| compound | space group | system | theory | remark | result |
|---|---|---|---|---|---|
| GaNi4Zr2Sb (10-10) | P-3m1 | film 10.7 angstroms in thickness | HSE03+SOC | - | theoretical E_gap 0.00 eV |
| La2MgGeO6 | R-3 | neutral Mg-on-La antisite defect, calculated in a cell of 30 atoms | r2SCAN | - | net spin magnetization integrated over the cell 1 Bohr magnetons; maximum spin magnetic moment on a single atom 0.123 Bohr magnetons |
| Ti3Zr3SiAs2 | P31m | P incorporated on the As sublattice, 1 out of 6 | r2SCAN | - | lattice constant a 6.942 Å; cell parameter along the c axis 3.768 Å; mean dopant-site bond length (CN = 9) 2.749 Å; ΔV_atom/V_atom -0.775 % |
| AlCoMn2 | F-43m | Sb incorporated on the Al sublattice, 1 out of 8 | MS0 | doubtful: it includes the strain energy of another functional's geometry | ΔE_sub 0.68 eV |
| Mg2Ni3B | R-3m | neutral B interstitial, 24-atom cell, from the pure elements | r2SCAN | - | formation energy 0.58 eV |
| GaPt2Ti3 | P4/mmm | Hg incorporated on the Ga sublattice, 1 out of 4 | MACE-MPA-0 (machine-learned potential) | - | ΔE_sub 1.25 eV |
| Ti5Ge3 | P6_3/mcm | Ni incorporated on the Ge sublattice, 1 out of 12 | r2SCAN | - | density of electronic states g(E) within roughly 0.4 eV on either side of the Fermi level 0.727 states/eV per atom |
| Ni3Ru4 | - | (100)-oriented film, slab thickness ca. 8 Å, Miller indices {221} in the underlying cubic lattice, Fe substitution at the outermost Ru positions | TM | - | work function 4.42 eV |
| Ba4N2HBr (11-20) | R-3m | film 6.0 angstroms in thickness | r2SCAN | - | electron affinity χ 1.26 eV |
| SnAuSb2 | I-42d | neutral O interstitial defect, 32 atoms per supercell, pure elements as reference | r2SCAN | - | formation energy -1.41 eV |
| Bi2In3SbS6 | Cm | - | rVV10 | doubtful: the cell and its end members may not have kept one structure | InBiS2–InSbS2 mixing energy (R3m endmembers as reference) -2.175 meV atom⁻¹ |
| SrMg5In6 | - | (010) film, about 7 Å thick ({110} on the underlying tetragonal axes), with Al for the outermost In | PBEsol | doubtful | density of electronic states g(E) within roughly 0.2 eV on either side of the Fermi level 0.554 states/eV per atom |